Simulation summary

r2SCAN predicts that orthorhombic ordered CdSnAs1.5P0.5 in Fmm2, No. 42 has an E_form of -0.2 eV/atom.

HISS predicts that the neutral antimony vacancy (site 1 of 2) in monoclinic In3NPSb in Cm, No. 8 (36-site supercell) has a DOS near E_F (about ±0.4 eV) of 0.068 states/eV per atom.

PBEsol predicts that a substitutional calcium impurity at the strontium site in monoclinic SrPdIn4 in P2_1/m, No. 11 (substitution level 1/4) (remark: doubtful) has a DOS near E_F (about ±0.4 eV) of 0.391 states/eV per atom.

r2SCAN+D3(BJ) gives a substitutional tellurium impurity at the selenium site (site 1 of 4) in 4H-NbSe2 (Te doping level: 4.17%) a lattice parameter a of 3.468 Å, a c of 25.34 Å, a ⟨d_NN⟩ (dopant site, 3-fold coordination) of 2.789 Å and a ΔV/V (per-atom volumes) of 0.964 %.

r2SCAN gives the neutral tin vacancy (next to 6 S) in a sheet of Sn2PtS5Se (27 atoms per supercell, pure elements as reference) a formation energy of 5.1 eV.

r2SCAN+SOC gives a neutral Sb vacancy in HfRh6Sb in P4/mmm (32-atom cell, from the pure elements) a formation energy of 3.6 eV.

r2SCAN predicts that a (1 0 0)-oriented tetragonal MgZrRh surface in P4/nmm, No. 129 (t_film = 13.0 Å) has a γ_surf of 1.9 J m⁻².

HSE06 gives a (1 0 0)-oriented tetragonal Y4SiSe3 surface in I4/mmm, No. 139 (t_film = 14.3 Å) (remark: doubtful: it includes the strain energy of another functional's geometry) a γ_surf of 0.6 J m⁻².

r2SCAN predicts that O substituting for P (site 1 of 2) in In3NPAs in Cm (1 in 6) has a lattice parameter a of 13.12 Å, a cell length b of 3.973 Å, a c of 11.17 Å, a ⟨d_NN⟩ (dopant site, 4-fold coordination) of 2.273 Å and a ΔV/V (per-atom volumes) of -2.195 %.

r2SCAN+D3(BJ) gives monoclinic ordered MoS0.5Se0.5Te in C2/m, No. 12 a reciprocal of the direction-averaged inverse hole effective mass of 0.983 mₑ.

PBEsol gives a (0 0 1)-oriented tetragonal CrAl8 surface in I4/mmm, No. 139 (t_film = 3.9 Å) a vacuum work function of 4.4 eV.

HSE06+D3 predicts that a sheet of Zr2Se3Te in Cc (1 layer) has a conduction band minimum below the vacuum level of 4.9 eV.